Calculated properties

Compound & Space group & System & observed & Theory & Remark & net spin moment [μB/atom] \\
\hline
CuVSSe & Pmm2 & +0.5% biaxial strain in the (001) plane & - & AM05 & - & 0.50 \\
RbNiCl3 & P63/mmc & -2.25% biaxial strain in the (0001) plane & - & rev-vdW-DF2+U & - & 0.40 \\
MnCo$_{2}$Pd & P4mm & - & - & LDA & - & 1.82 \\
CsCl-type FeRh & - & - & saturation moment per atom = 1.85 μB (CsCl-type, polycrystal, 52.0 at.% Rh; high-temperature ferromagnetic phase, extrapolated to 0 K, magnetization) & LDA & - & 2.09 \\
AlTiO3 & P3m1 & - & - & LDA & - & 0.20 \\
MnS & P6$_{3}$/mmc & - & - & SCAN & - & 0.00 \\
Mo2 Nb1 Re1 S8 & P-6m2 & -2.25% biaxial strain in the (0001) plane & - & PBE+D3(BJ) & - & 0.00 \\
CuZn5O6 & Cm & - & - & BLYP & - & 0.00 \\
Be4CrAl & P-3m1 & - & - & GGA-PBE & - & 0.04 \\
Cs2MnAs2O7 & Cc & - & - & r²SCAN & - & 0.00 \\
HfVSe4 & P21/c & - & - & r²SCAN & - & 0.18 \\
MoNi$_{2}$P$_{12}$ & C2/c & - & - & GGA-PBE & - & 0.00 \\
BaAgMnF$_{6}$ & Cc & - & - & PBE+U & - & 0.44 \\
IrCo$_{3}$Si$_{4}$ & Pm & - & - & GGA-PBEsol & - & 0.05 \\
CrTiCN & P4/mmm & -3% uniaxial strain along [100], other dimensions held & - & r²SCAN & not the ground state & 0.69 \\
VTa$_{2}$NbN$_{4}$ & P3m1 & on the lattice of ZrTa2NbN4 & - & GGA-PBE & - & 0.02 \\